Calculated properties

According to transition-state theory on optB88-vdW//r2SCAN+rVV10, dimethylbis(methylcyclopentadienyl)hafnium adsorbed on amorphous Si3N4 with 4.3 NH2 and 4.3 NH per 100 Å² of surface (2.33 nm² cell, gas at 10 Pa) (remark: not checked against measurements; one patch of a glass that a learned potential made; the slab has a lower form) has a log10 of the fractional coverage of physisorbed or chemisorbed intact molecules in equilibrium with the gas at 250 °C, not counting reactions of -5.2. According to HSE06 on r2SCAN geometries, a Ga atom (bonded to 5 O at 1.84 to 2.16 Å) in amorphous indium gallium oxide with an atomic In:Ga ratio of 3:1 (defect-free, quenched sample 4) (remark: such values missed their lab check; a learned potential made the glass) has a ⁷¹Ga quadrupole coupling C_Q (eQV_zz/h) of -22.4 MHz. According to RPBE//rev-vdW-DF2, the F-transfer step from adsorbed SiF2 to the Mo(110) surface, SiF2* → SiF* + F* has a barrier height from the adsorbed reactant to the transition state of 0.30 eV and a TS energy vs. gas-phase reactant of -1.62 eV. According to r2SCAN ΔSCF on r2SCAN+rVV10 geometries, an F atom (in F5W; bonded to W) of the adsorbed product of the step WF6 → WF5* + F* on adsorbate-free W(110) (coverage 0.88 per nm²) (remark: its lab check passed, but had no case like this; the product may have lower forms) has an EB(F 1s) (EF = 0, calibrated to one experimental line) of 683.03 eV. At the LAK on r2SCAN geometries level, an In atom (bonded to 5 O; 3.83 Å from the defect) at an O vacancy holding one H (charge +1; as H on metal; the missing O was bonded to 1 In and 2 Zn; nearest metals Zn at 1.9 Å, In at 2.0 Å, Zn at 2.0 Å, In at 3.2 Å and Zn at 3.3 Å) in amorphous indium zinc oxide with an atomic In:Zn ratio of 1:2 (remark: such values missed their lab check, which had only other elements; a learned potential made the glass) shows an indium-115 quadrupolar coupling C_Q of -193 MHz. According to rev-vdW-DF2, AlMe2F adsorbed on bare Cu(111) (coverage 1.14 per nm², intact) (remark: the same calculation in r2SCAN+rVV10 missed its lab check; counts from the monomer, though the vapour can be largely dimers) has an adsorption energy (negative if bound) of -0.75 eV. According to transition-state theory on HSE06-D3(BJ)//r2SCAN+rVV10, tricarbonyl(trimethylenemethane)ruthenium adsorbed on a full inhibitor layer of 1,3-dimethylimidazol-2-ylidene (bound by IMe + H* → C5H9N2*; 0.7 per nm²) on methylated amorphous SiO2 as a model for SiOCH, with 2.8 Si–CH3 nm⁻² and 1.4 OH nm⁻² (1.45 nm² cell) (remark: not checked against measurements; one patch of a glass that a learned potential made; the slab may have a lower form; with estimated vibrations) has a base-10 logarithm of the rate constant for desorption of the intact molecule in s⁻¹ at 150 °C of 11.9 and a base-10 logarithm of the rate constant for desorption of the intact molecule in s⁻¹ at 250 °C of 13.0. At the DFT-HSE06 level, interstitial H near the interface of amorphous Hf0.5Zr0.5O2 on amorphous SiO2 (4.5 Å into the amorphous Hf0.5Zr0.5O2 from interface 1, bonded to 1 O at charge +2, bonded to 1 Hf + 1 Zr at charge -2) (remark: one site in one model; the glass itself may hold the carrier; its depth differs with its charge; this method missed its lab check) shows a thermodynamic charge-state transition energy (-1/-2) measured from the valence band top of amorphous Hf0.5Zr0.5O2 of 5.18 eV, an EC − Et (-1/-2, a-Hf0.5Zr0.5O2) of 0.13 eV, a thermodynamic charge-state transition energy (-1/-2) measured from the valence band top of amorphous SiO2 of 5.88 eV and an EC − Et (-1/-2, a-SiO2) of 1.59 eV. According to r2SCAN-D4//ωB97X-D3(BJ), the gas-phase dissociative electron attachment e⁻ + Mo(MeCp)(CO)2(NO) → Mo(MeCp)(CO)2⁻ + NO (remark: not checked against measurements) has a thermochemical reaction threshold ΔE(0 K) of 2.16 eV. According to scalar-relativistic r2SCAN, an isolated pair of neutral Cl and Rh atoms (lowest electronic state found, positive if the Rh end is positive) has a dipole moment function μ(R) at R = 0.25 Å of -0.64 D, a dipole moment function μ(R) at R = 0.3 Å of -0.19 D, a dipole moment function μ(R) at R = 0.35 Å of -1.68 D, a dipole moment function μ(R) at R = 0.4 Å of -0.40 D, a dipole moment function μ(R) at R = 0.45 Å of -0.36 D and a dipole moment function μ(R) at R = 0.5 Å of -0.36 D. According to DFT-r2SCAN, CsCl-type IrAl(110) carrying a lone Si adsorbate in every surface cell (101 Å² surface cell) (remark: not checked against measurements; a wider cell would probably scatter more) has a k∥-conserving fraction of electron reflection of 0.92 and a R_inter (fraction of electrons reflected into another band) of 0.06. At the r2SCAN + transition-state theory level, O-vacancy defect in low-density a-InGaZnO4 (5.53 g cm⁻³) (168-atom sample no. 2) (remark: a learned potential made the glass; not checked against measurements) shows a log D (base 10, D in cm²/s) at 100 °C with EF pinned at the CBM and trapping in the 0 charge state of -26.4, a log D (base 10, D in cm²/s) at 200 °C with EF pinned at the CBM and trapping in the 0 charge state of -21.4, a log D (base 10, D in cm²/s) at 300 °C with EF pinned at the CBM and trapping in the 0 charge state of -18.2 and a log D (base 10, D in cm²/s) at 400 °C with EF pinned at the CBM and trapping in the 0 charge state of -15.9. At the ωB97M-V/SMD//B3LYP-D4 with 12 explicit outer waters level, [Zr(CH3O3S)(OH)3(H2O)2] in aqueous solution (octahedral, singlet, ligand bound by 1 sulfuryl O; ligand, in any protonation state: methanesulfonate) shows a combined IAO charge of all outer-sphere H2O molecules of 0.10 e. According to LAK on r2SCAN geometries, an In atom (bonded to 6 O; 3.92 Å from the defect) at interstitial H (charge -1; as H on metal; nearest metals In at 1.8 Å, In at 2.7 Å, In at 2.7 Å, In at 3.1 Å and In at 3.1 Å) in amorphous In-Ga-Zn-O (In:Ga:Zn = 10:1:1) (remark: such values missed their lab check, which had only other elements; a learned potential made the glass; usually not the lowest form at this charge) has an indium-115 quadrupolar coupling C_Q of -223 MHz. According to r2SCAN ΔSCF, F on S's site in 2H-MoS2 [P63/mmc] (2H polytype, at the measured lattice, charge -1, atom: S with 3 Mo at 2.39 to 2.43 Å, 3.5 Å from the defect) (remark: such values missed their lab check, which had only other elements) has a S 2p XPS chemical shift relative to the defect-free host of -0.54 eV, an initial-state contribution to the S 2p core-level shift relative to the perfect crystal of -0.50 eV and a final-state contribution to the S 2p core-level shift relative to the perfect crystal of -0.04 eV. According to transition-state theory on r2SCAN+rVV10 (no better than guessing on published processes), the initial uptake of bis(ethylcyclopentadienyl)ruthenium after the inhibitor acetic acid (100 Pa; a full layer wherever it stays) on clean Ru(0001) vs. amorphous SiO2 with 4.1 OH/nm² (precursor at 10 Pa) (remark: this method missed its lab check on sticking probabilities; first steps on ideal surfaces, not a film's selectivity; one patch of a glass that a learned potential made; the slab has a lower form; this approach missed its lab check on selectivity; uptake on Ru(0001) is rough) has an orders of magnitude by which uptake on Ru(0001) is faster than on SiO2 at 150 °C of -6.6 and an orders of magnitude by which uptake on Ru(0001) is faster than on SiO2 at 250 °C of -5.0.